Computed values

formula & symmetry & system & method & result \\
\hline
L10 CuNi & - & - & r²SCAN & volume 10.9 Å³ per atom \\
ordered W$_{0.75}$Mo$_{0.25}$S$_{2}$ & #187 & vanadium dopant on a Mo site, 1 in 4 & r²SCAN+D3(BJ) & a 3.172 Å; c-axis length 24.56 Å; average nearest-neighbor distance at the 6-coordinate dopant site 2.344 Å; change in average atomic volume -0.671 % \\
ordered In$_{0.4}$Ga$_{0.2}$Al$_{0.4}$N & #160 & - & PBE & a 3.307 Å; c-axis length 41.03 Å \\
MnVO$_{4}$ & #31 & (100) surface, 8.6 Å film & WC & largest atomic spin magnetic moment 3.805 μ_B \\